Within LAK on r2SCAN geometries, an O atom (bonded to 3 In and 1 Ga; 2.97 Å from the defect) at an O vacancy (charge +2; the missing O was bonded to 2 In and 1 Ga; nearest metals In at 2.3 Å, Ga at 2.3 Å, In at 2.4 Å, Ga at 3.2 Å and In at 3.4 Å) in amorphous In-Ga-O with In:Ga = 3:1 (remark: such values missed their lab check; a learned potential made the glass; includes a lasting rearrangement of the glass) is found to have an oxygen-17 quadrupolar coupling C_Q of -2.78 MHz.
gaseous Zr(OMe)3(SMe) (name: (methanethiolato)trimethoxozirconium) was studied in binary-encounter-Bethe (BEB) theory on G0W0 levels//ωB97X-D3(BJ) (remark: not checked against measurements), where its total electron impact ionisation cross-section at 10 eV equals 0.449 Å², its total electron impact ionisation cross-section at 12 eV equals 1.86 Å², its total electron impact ionisation cross-section at 15 eV equals 4.65 Å², its total electron impact ionisation cross-section at 20 eV equals 10.5 Å², its total electron impact ionisation cross-section at 30 eV equals 18.7 Å² and its total electron impact ionisation cross-section at 50 eV equals 25.4 Å².
The reaction Si-O + H2S → Si-SH + H-O of one molecule with one Si-O bond in amorphous silicon oxycarbide with 9% C and no H (modelled as Si42C10O64) (at one 1.68 Å bond picked for a low transition state, with the attacked Si bonded to 3 O and 1 C, and the leaving O to 2 Si at an angle of 125° to the bond, with the molecule beside it, before it reacts) was studied in r2SCAN+rVV10 (remark: the glass is a bond-switching model), where its Bader effective charge of the Si being attacked equals 3.14 e, its Bader charge q(O) of the leaving atom equals -1.62 e, its net atomic charge of the molecule's S from Bader analysis equals 0.08 e and its Bader charge q(H) of the transferred atom equals -0.02 e.
The etch step (*Si)SiF3 + Br2(g) → *SiBr + SiBrF3(g) (Br2 breaking the last Si-Si back bond; once the site has reacted with 2 F2) on F-terminated Si(100)-(2×1) (one F per dimer atom) (lateral cell size: 1.18 nm²) was studied in r2SCAN+rVV10 (remark: not checked against measurements; may include the relief of strain in an etched pit), where its ΔE (separated reactants → separated products) equals -2.28 eV.
Within HSE06 on r2SCAN geometries, an O atom (neighbours Ga at 1.84 Å (which has 4 O), Zn at 1.98 Å (4 O), Zn at 2.02 Å (3 O), Zn at 2.08 Å (5 O); 3.36 Å from the defect) at an O vacancy holding one H (charge 0; as H on metal; the missing O was bonded to 1 Ga and 3 Zn; nearest metals Zn at 1.8 Å, Ga at 1.9 Å, Zn at 1.9 Å, Zn at 2.0 Å and Zn at 3.7 Å) in amorphous Ga-Zn-O with Ga:Zn = 1:1 (remark: not checked against measurements; a learned potential made the glass; it may ionize in a larger cell; this form is never the stable one in HSE06) is found to have a Fermi contact coupling A_iso of ¹⁷O of -52.1 MHz, a ¹⁷O hyperfine tensor eigenvalue closest to zero of -44.8 MHz, a ¹⁷O hyperfine tensor eigenvalue of second-largest magnitude of -44.9 MHz and a principal ¹⁷O hyperfine coupling constant of largest magnitude of -66.7 MHz.
Within r2SCAN on rescaled PBEsol geometries, a free-standing 0.47 nm diameter [111] nanowire of Co (Fm-3m) (10 atoms per repeat) (remark: partly reconstructed from the ideal cut; a lower magnetic state may have been missed; the density wasn't fully converged) is found to have a maximum atomic magnetic moment of 2.02 Bohr magnetons, a minimum local magnetic moment (negative if antiparallel to the largest) of 1.98 Bohr magnetons and a Σμ_i over all atoms in the 10-atom cell of 20.02 Bohr magnetons.
aqueous Si-C bond breaking by two HF etchant molecules in the Si(OH)2F-CH3 cluster model of low-k carbon-doped oxide (3 extra explicit H2O, [preassociated etchant] = 1 M, associative mechanism) was studied in ωB97M-V/C-PCM//B3LYP-D4 (remark: this method missed its lab check), where its relative Gibbs energy of the pre-reactive complex (25 °C, separated reactants as zero) equals 21.5 kJ mol⁻¹, its ΔG of TS1 for Si-F bond formation at 25 °C with respect to the separate reactants equals 64.4 kJ mol⁻¹, its ΔG of the first intermediate (adduct) vs. separated reactants at 25 °C equals 47.5 kJ mol⁻¹, its ΔG(isolated reactants → TS2) at 25 °C (Si-F formation and 2 H transfers in TS2) equals 103.7 kJ mol⁻¹, its relative Gibbs energy of the adduct INT2 (25 °C, separated reactants as zero) equals 30.5 kJ mol⁻¹ and its relative Gibbs free energy G_rel of TS3 versus separated reactants, Si-C bond breaking and H transfer, 25 °C equals 143.9 kJ mol⁻¹.
SiH2Cl2(ads) → SiH2Cl(ads) + Cl(ads) on Si-terminated Mo3Si(110) at an Cl precoverage of 8.9 nm⁻² (periodic surface cell of 1.35 square nanometres) was studied in optB88-vdW//rev-vdW-DF2 (remark: the same calculation in rev-vdW-DF2 missed its lab check on clean surfaces' barriers; it may split as it lands; the layer rearranges into a higher form than its reference, and a lower one may exist; DFT didn't follow the whole path), where its activation energy from the adsorbed reactant equals 3.14 eV.
solid Zr(hmds)2(NMe2)Cl (P21/c molecular crystal with 8 formula units in the primitive unit cell) was studied in r2SCAN+rVV10//rev-vdW-DF2 (remark: the same calculation in rev-vdW-DF2 missed its lab check on differences between like compounds), where its ΔE_sub (static, no vibrations) equals 132.6 kJ mol⁻¹ and its molar enthalpy of sublimation at T = 298 K, taken as the electronic sublimation energy minus 2RT equals 127.7 kJ mol⁻¹.
Within optB88-vdW on rev-vdW-DF2 geometries, an ordered monolayer of the alcohol C8H18O (R-OH → RO* + H*, R = octyl, H* on a surface anion) on bare Ga2O3(010) in its β phase (coverage 1.46 molecules nm⁻², 1 per surface cell) (remark: not checked against measurements; the uncoated surface has a lower, rebuilt form; includes a rearrangement of the surface) is found to have a reaction energy per molecule relative to the uncoated surface and gas-phase molecules (negative = favorable) of -3.44 eV.
the reaction AlH(CH3)2* → Al(CH3)2* + H* on Al-terminated RuAl(100) precovered with 1.9 dmbd per nm² (1.61 nm² cell, dmbd: 2,3-dimethylbutadiene) was studied in optB88-vdW//rev-vdW-DF2 (remark: this method puts whole depositions too far uphill; the program warned about an electronic state), where its reaction energy with each species adsorbed separately equals 0.47 eV.
Within r2SCAN with semicore states, an O atom (bonded to 2 Ga and 1 Zn at 1.82 to 2.01 Å) (the higher in coupling of 2 such) in amorphous Ga-Zn-O with Ga:Zn = 2:1 (no defects, quench #7) (remark: such values missed their lab check; a learned potential made the glass) is found to have an oxygen-17 quadrupolar coupling C_Q of 5.09 MHz.